Simulation summary

formula, space group, method, imaginary part of the interband dielectric function averaged over 800–2500 nm, ⟨σ_abs⟩/V over the 700–1350 nm band for a small sphere in H₂O [μm² per μm³], ⟨σ_abs⟩/V over the 400–700 nm band for a small sphere in H₂O [μm² per μm³]
CoFe₃Pa₂, R3̄m, r2SCAN, 57.8, 3.0, 8.3
YGe₃, Cmmm, r2SCAN, 45.1, 3.1, 14.9
Ir₂RuNi₂, C2/m, r2SCAN+rVV10, 91.6, 2.0, 6.9
Ta4CN3, Pm-3m, r2SCAN, 35.9, 0.8, 15.8
TaC, P6₃/mmc, r2SCAN+rVV10, 70.4, 3.1, 22.4
Sc4NbOs4Rh, P4/m, r2SCAN, 12.1, 7.1, 9.5
IrBi₃O₇, Cmcm, r2SCAN, 8.1, 16.4, 6.5
K₄Rb₂O, P2₁/m, r2SCAN, 2.4, 66.3, 19.5
Ca4Pd, I4/mmm, r2SCAN, 30.3, 5.5, 65.2
Hf₃ScS₆, C2/m, r2SCAN+rVV10, 5.6, 16.5, 17.8
ScHf2Ta3C6, C2/m, r2SCAN, 6.7, 13.8, 12.1
TaTiN₂, P6₃/mmc, r2SCAN, 27.9, 6.7, 20.3